Simulation summary

4H-GeC, neutral Ge monovacancy (V_Ge) (site 2 of 2), 32-atom cell, Ge-rich growth conditions by r²SCAN → formation enthalpy 6.26 eV
In₃Ga₄AsSb₆ [Cm, monoclinic], neutral Ga monovacancy (V_Ga) (site 3 of 4), 42-atom cell, chemical potentials of the pure elements by r²SCAN → formation enthalpy 2.55 eV
Hf₃VS₈ [P2/m, monoclinic], neutral S monovacancy (v_S) (site 2 of 4), 24-atom cell, chemical potentials of the pure elements by r²SCAN (remark: doubtful: it includes the strain energy of another functional's geometry) → formation enthalpy 3.83 eV
La₂PdAgGe₂ [P-6m2, hexagonal], neutral interstitial N atom (Nᵢ), 24-atom cell, chemical potentials of the pure elements by SCAN+rVV10 (remark: doubtful: it includes the strain energy of another functional's geometry) → formation enthalpy -1.00 eV